First-principles data

| Crystal | Case | Method | Remark | Bond strength (BDE, 0 K) [eV] |
|---|---|---|---|---|
| the gas-phase dissociation COF2 → CF2 + O | - | B2GP-PLYP-D3(BJ)//ωB97X-D3(BJ) | not checked against measurements | 6.77 |
| the gas-phase dissociation W(tBu)Cl5 → WCl5 + tBu | - | B2GP-PLYP-D3(BJ)//ωB97X-D3(BJ) | not checked against measurements | 0.88 |
| dissociation of YOF into YO and F in the gas phase | - | B2GP-PLYP-D3(BJ)//ωB97X-D3(BJ) | not checked against measurements | 5.85 |
| dissociation of VCl3(NCO) into VCl2(NCO) and Cl in the gas phase | - | B2GP-PLYP-D3(BJ)//ωB97X-D3(BJ) | not checked against measurements; an electronic state is unsure | 3.44 |
| gas-phase dissociation AlMe2(NEtMe) → AlMe(NEtMe) + CH3 | - | r²SCAN-D4//ωB97X-D3(BJ) | not checked against measurements | 3.28 |
| dissociation of AlHF2 into AlHF and F in the gas phase | - | CCSD(T)//ωB97X-D3(BJ) | not checked against measurements | 6.83 |
| dissociation of MoHF3 into MoF3 and H in the gas phase | - | B2GP-PLYP-D3(BJ)//ωB97X-D3(BJ) | not checked against measurements | 2.38 |
| the gas-phase dissociation GaMe2(NiPr2) → GaMe2 + NiPr2 | - | ωB97M-V//ωB97X-D3(BJ) | not checked against measurements | 3.35 |
| dissociation of BOBr into BBr and O in the gas phase | - | B2GP-PLYP-D3(BJ)//ωB97X-D3(BJ) | not checked against measurements | 8.39 |
| the gas-phase dissociation i-C3F7 → CF3CCF3 + F | parent molecule: heptafluoroisopropyl radical | B2GP-PLYP-D3(BJ)//ωB97X-D3(BJ) | not checked against measurements | 5.07 |
| the gas-phase dissociation BMeI → BI + CH3 | - | r²SCAN-D4//ωB97X-D3(BJ) | not checked against measurements | 3.17 |
| the gas-phase dissociation PMe2(SMe) → PMe2 + SMe | - | CCSD(T)//ωB97X-D3(BJ) | not checked against measurements | 2.85 |
| gas-phase dissociation Si(OH)2(OMe)2 → Si(OH)2(OMe) + OCH3 | - | ωB97M-V//ωB97X-D3(BJ) | not checked against measurements | 5.33 |
| bond scission in a free Ir(CO)(NO) molecule to form Ir(CO) and NO | - | r²SCAN-D4//ωB97X-D3(BJ) | not checked against measurements | 3.03 |
| bond scission in a free As(NH2)2 molecule to form As(NH2) and NH2 | - | PBE0-D3(BJ)//ωB97X-D3(BJ) | not checked against measurements; a ground state's spin is unsure | 2.79 |
| gas-phase dissociation W(NtBu)(NMe2)2 → W(NtBu)(NMe2) + NMe2 | - | r²SCAN-D4//ωB97X-D3(BJ) | not checked against measurements; a ground state's spin is unsure | 3.83 |
| gas-phase dissociation CH2=CMeCOOMe → CH3C(CH2)CO + OCH3 | parent molecule: methyl methacrylate | B2GP-PLYP-D3(BJ)//ωB97X-D3(BJ) | not checked against measurements | 4.12 |
| dissociation of IrH(PF3)3 into Ir(PF3)3 and H in the gas phase | - | ωB97M-V//ωB97X-D3(BJ) | not checked against measurements | 3.53 |
| dissociation of SnH(CF3) into Sn(CF3) and H in the gas phase | - | ωB97M-V//ωB97X-D3(BJ) | not checked against measurements | 2.59 |
| the gas-phase dissociation OsO2F → OsO2 + F | - | CCSD(T)//ωB97X-D3(BJ) | not checked against measurements; some of this molecule's thresholds have a large triples correction | 4.97 |
| the gas-phase dissociation SiCl(NH2)3 → SiCl(NH2)2 + NH2 | - | CCSD(T)//ωB97X-D3(BJ) | not checked against measurements | 4.79 |
| gas-phase dissociation SnMe(SiH3) → SnMe + SiH3 | - | PBE0-D3(BJ)//ωB97X-D3(BJ) | not checked against measurements | 2.17 |
| Hf(OH) → Hf + OH (gas phase) | - | CCSD(T)//ωB97X-D3(BJ) | not checked against measurements; an atom's spin-orbit lowering may be too small | 5.74 |
| gas-phase dissociation ZnMe(hfac) → ZnMe + hfac | hfac: hexafluoroacetylacetonato | ωB97M-V//ωB97X-D3(BJ) | not checked against measurements | 4.46 |